First-principles data

## K₂YScTe₄ [P2/m, no. 10]
PET-MAD-S 1.6+D3(BJ) (machine-learned potential) results
ΔEf: -1.62 eV/atom

## Al5N2As3 [I-4m2]
r²SCAN+D3(BJ)-ATM results
ΔEf: -0.73 eV/atom

## ordered CdS₀.₂₅Se₀.₅Te₀.₂₅ [I4̄2m, no. 121]
N12 results
ΔEf: -0.49 eV/atom

## Sr₃MgO [Pm3̄m, no. 221]
PBEsol results
ΔEf: -1.09 eV/atom

## In3Ge [I4/mmm]
PBEsol results
ΔEf: 0.10 eV/atom

## EuP₂O₄I [P4/mmm, no. 123]
r2SCAN results
ΔEf: -1.42 eV/atom

## VMnAl2 [F-43m]
r2SCAN results
ΔEf: -0.21 eV/atom

## NaLiZnTe₂ [P3m1, no. 156]
r2SCAN results
ΔEf: -0.92 eV/atom

## Zr₂PtPdAl₂ [P6̄m2, no. 187]
HSE06 results
remark: doubtful: it includes the strain energy of another functional's geometry
ΔEf: -0.95 eV/atom

## Fe₂Cu₃ [I4/mmm, no. 139]
HSE06 results
ΔEf: 0.08 eV/atom

## LaSc2InN [P4/mmm]
r2SCAN results
ΔEf: -1.04 eV/atom

## half-Heusler LiMgP [F-43m]
LDA results
ΔEf: -0.80 eV/atom

## CaIrSn₃ [I4mm, no. 107]
PBEsol results
ΔEf: -0.42 eV/atom

## In₂Te₅(I)
rVV10 results
ΔEf: -0.19 eV/atom
measured: In2Te5 (phase not stated): formation enthalpy -175.3 kJ/mol (298.15 K)

## CoRh [Amm2]
PBEsol results
ΔEf: 0.07 eV/atom

## Sr₄Zn [Pm3̄m, no. 221]
PET-OMat-S (machine-learned potential) results
ΔEf: 0.00 eV/atom

## Ag₂ZnSnSTe₃ [Cm, no. 8]
optB88-vdW results
ΔEf: -0.28 eV/atom

## Ag₂CdTiSe₂Te₂ [Fmm2, no. 42]
r2SCAN results
ΔEf: -0.53 eV/atom

## NaPbSb [P4/nmm, no. 129]
LDA results
ΔEf: -0.15 eV/atom

## BaCd2 [P6/mmm]
PBEsol results
ΔEf: -0.31 eV/atom

## ordered MgS₀.₂Se₀.₈ [Immm, no. 71]
rVV10 results
remark: doubtful: it includes the strain energy of another functional's geometry
ΔEf: -1.30 eV/atom

## TaNb2WO6 [R3]
r2SCAN results
ΔEf: -2.14 eV/atom

## IrRuGe [P6̄2m, no. 189]
rev-vdW-DF2 results
ΔEf: 0.15 eV/atom

## ordered Hf₀.₅Ti₀.₅SeTe [P3m1, no. 156]
rVV10 results
ΔEf: -0.93 eV/atom

## ordered ScGa₀.₅Al₀.₅ [Fm3̄m, no. 225]
r2SCAN results
ΔEf: -0.55 eV/atom

## BaIr₂Ni [R3̄m, no. 166]
MS-B86bl results
ΔEf: -0.07 eV/atom

## spinel CdGa₂O₄
vdW-DF-C09 results
ΔEf: -1.86 eV/atom
measured: formation enthalpy -2.0064 eV/atom (298 K)

## Sc₂HfAg [P4/mmm, no. 123]
vdW-DF3-opt2 results
ΔEf: -0.15 eV/atom

## SnPb₂SSe₂ [P3̄m1, no. 164]
LDA results
ΔEf: -0.59 eV/atom

## Zr₂VAl₃ [R3̄m, no. 166]
TM results
remark: doubtful: it includes the strain energy of another functional's geometry
ΔEf: -0.44 eV/atom

## Ca2CuAl7 [P4mm]
LDA results
ΔEf: -0.29 eV/atom

## BaBi₂S₃O₃ [Cm, no. 8]
PBEsol results
ΔEf: -0.90 eV/atom